hydroxylated (0001) surface of α-quartz SiO2 with 9.7 geminal silanol groups nm⁻², etch step (*O)2SiF(OH) + HF(g) + HF(g) → (*O)SiF2(OH) + *OH + HF(g) (HF breaking the Si-O back bond, with a second HF as the proton's relay), 1.44 nm² cell by RPBE//r2SCAN+rVV10 (remark: r2SCAN+rVV10 missed its lab check on barriers; a higher saddle may lie on the way; the saddle may be that of another motion) => activation barrier (from the adsorbed state) 1.90 eV, transition-state energy (relative to the separated reactants) 1.23 eV, reverse barrier (from the adsorbed products) 1.16 eV, overall barrier (largest rise from any state to a later one, desorption included) 2.14 eV
Si(100)-(2×1):H with one H per dimer atom, reaction Si-H* + PH2(tBu) → Si-PH(tBu)* + H2 (PH2(tBu) = (tert-butyl)phosphine), 1.18 nm² cell by rev-vdW-DF2//r2SCAN+rVV10 (remark: r2SCAN+rVV10 missed its lab check on barriers) => activation barrier (from the adsorbed state) 1.80 eV, transition-state energy (relative to the separated reactants) 1.47 eV